wet-etch step cleaving the Ge-H bond of GeH2(SiH3)-H (SiGe cluster model) with OH⁻ and N(CH3)4⁺ in water, 3 additional explicit water molecules, 1 M preassociated etchant, direct pathway without adduct formation | ωB97M-V/SMD//B3LYP-D4 (remark: this method missed its lab check; rough, as its top isn't a saddle; ωB97M-V's barriers for Ge and SiGe are far above those from measured etch rates) | Gibbs energy barrier at 25 °C (largest rise from the reactants or any minimum reached first) 115.4 kJ/mol | log10 of the Eyring rate per bond in s⁻¹ (25 °C, 1 mol/L of preassociated etchant) -7.4